compound, symmetry, functional, result
RbHg2InBr8, P-1, r²SCAN+rVV10, number of 4p electrons per rubidium atom in filled states 6.0; centroid of the occupied Rb 4p PDOS (E_VBM = 0) -9.36 eV; number of 5d electrons per mercury atom in filled states 10; centroid of the occupied Hg 5d PDOS (E_VBM = 0) -5.75 eV; number of 5s electrons per indium atom in filled states 0.9; centroid of the occupied In 5s PDOS (E_VBM = 0) -5.83 eV
PtFe₂Sc₈, "C2/m, monoclinic", r2SCAN, computed band gap in the presence of spin-orbit coupling 0.00 eV
BiAlNi₂Ti₂, "I4̄2d, tetragonal", r2SCAN, conduction-band effective mass 0.90 mₑ
Cr₃V₃Si₂, "Pmm2, orthorhombic", r2SCAN, maximum spin moment within an atomic sphere 0.97 μB; relative energy of the lowest-lying non-altermagnetic spin structure (lowest altermagnet taken as zero) -6.4 meV per magnetic atom
C₆H₆CdINO₃, "P1̄, triclinic", r²SCAN+rVV10, energy spacing of the two uppermost valence bands 0.08 eV
RbLu(SeO3)2, P63mc, r2SCAN, atomic volume 17.7 Å³ per atom
Cu₄CaAs₂, "P4₂/mnm, tetragonal", r2SCAN, volume-normalised absorption cross-section of a small spherical particle in water over 400–700 nm 15 μm²/μm³; volume-normalised absorption cross-section of a small spherical particle in water over 700–1350 nm 5.4 μm²/μm³
AuCuSb₂, "Amm2, orthorhombic", r2SCAN, modulus of rigidity (G) 21.1 GPa; elastic modulus (E) 57.4 GPa; Poisson's ratio 0.36; density 9.00 g/cc; bulk modulus −V(∂P/∂V) 62.8 GPa; universal elastic anisotropy index 0.95
C5H13N3O4S, P-1, r²SCAN+rVV10, ΔE_f -0.53 eV atom⁻¹
Al₃Ni₃Zr₂Sc, "Amm2, orthorhombic", r2SCAN, number of 3d electrons per scandium atom in filled states 1.9; occupied Sc 3d band center relative to the Fermi level -1.95 eV; number of 4d electrons per zirconium atom in filled states 3.1; occupied Zr 4d band center relative to the Fermi level -2.29 eV; number of 3d electrons per nickel atom in filled states 8.8; occupied Ni 3d band center relative to the Fermi level -2.26 eV
BaSrCa2Au, P4/mmm, r2SCAN, single-crystal elastic constant C11 42.8 GPa; single-crystal elastic constant C12 11.2 GPa; single-crystal elastic constant C13 10.4 GPa; single-crystal elastic constant C33 45.0 GPa; single-crystal elastic constant C44 9.8 GPa; single-crystal elastic constant C66 11.4 GPa
RuCa₂N₂, "C2/m, monoclinic", r2SCAN, atomic volume 15.8 Å³ per atom